Simulation summary

Formula, Symmetry, experimental value, Theory, Result
Ag5MnSe5, "C2/m, monoclinic", -, r²SCAN, V/N 21.6 Å^3/atom
Mg2Ir2Sn, "Immm, orthorhombic", -, r²SCAN, average Mg Bader charge 1.61 e; average Ir Bader charge -1.81 e; average Sn Bader charge 0.40 e
Pd5Ag6, "C2/m, monoclinic", -, r²SCAN, electronic DOS at the Fermi energy 0.35 per eV per atom
Co3Ir, Pmmm, -, r²SCAN, magnetization M 1.70 Bohr magnetons per atom
C8H16Ag2N8Pt, "P-1, triclinic", -, r2SCAN+rVV10, formation energy relative to the convex hull 204 meV per atom; atomization energy per atom 4.32 eV atom⁻¹; calculated density 2.94 g/cm³; E_form (SOC) -0.031 eV atom⁻¹
ordered In0.5Ga0.5As0.5P0.5, "R3m, rhombohedral", -, r2SCAN + spin-orbit coupling, magnitude of the valence-band spin splitting 0.00 meV; magnitude of the conduction-band spin splitting 0.00 meV; k-linear conduction-band spin-splitting coefficient 0.33 eV Å
Cu2PdGe, "I-4m2, tetragonal", -, HSE06, calculated E_gap 0.00 eV
YNi6Ga6, "Immm, orthorhombic", -, r²SCAN, plasma frequency 3.64 eV; Fermi velocity vF (rms) 3.42 ×10⁵ m/s; bulk resistivity × electron mean free path 14.9 ×10⁻¹⁶ Ω m²; minimum unscreened plasma frequency 2.65 eV; largest principal plasma frequency 4.94 eV; resistivity scaling figure of merit ρλ for the best axis 9.40 ×10⁻¹⁶ Ω m²
Co3Pt, C2/m, "Co3Pt (hexagonal, P63/mmc): saturation magnetisation = 1.382 T", r²SCAN, magnetisation μ0M 1.46 T; DOS spin polarization at EF -61 %
ZrRuAl, "Pnma, orthorhombic", -, r²SCAN, ρλ figure of merit along the worst transport axis 43.4 ×10⁻¹⁶ Ω m²
Sc5Ni2, "Ibam, orthorhombic", -, r²SCAN, reflectance at 450 nm 48 %; reflectance at 550 nm 48 %; reflectance at 633 nm 50 %; reflectance at 650 nm 51 %
CaGa6Al2, "Immm, orthorhombic", -, r²SCAN, average Ca Bader charge 1.40 e; average Ga Bader charge -0.54 e; average Al Bader charge 0.93 e
C15H11I2MnN3, "C2/c, monoclinic", -, r2SCAN+rVV10, electron m* (∥ b) 5.0 m₀; conduction-band effective mass at 6° from the a axis 33 m₀
Rb2Tl3NpO6, "C2/m, monoclinic", -, r²SCAN, average Rb Bader charge 0.84 e; average Tl Bader charge 0.68 e; average Np Bader charge 2.86 e; average O Bader charge -1.10 e
C7H7NO3, "P-1, triclinic", -, r2SCAN+rVV10, 11 component of the elastic stiffness tensor in Voigt notation 21.0 GPa; 12 component of the elastic stiffness tensor in Voigt notation 4.9 GPa; 13 component of the elastic stiffness tensor in Voigt notation 11.0 GPa; 22 component of the elastic stiffness tensor in Voigt notation 45.4 GPa; 23 component of the elastic stiffness tensor in Voigt notation 5.2 GPa; 33 component of the elastic stiffness tensor in Voigt notation 15.4 GPa
V3PdPt12, "P4/mmm, tetragonal", -, r²SCAN, dNN(V–Pt) 2.66 Å; nearest-neighbour spacing d(Pt–Pt) 2.73 Å; dNN(Pd–Pt) 2.75 Å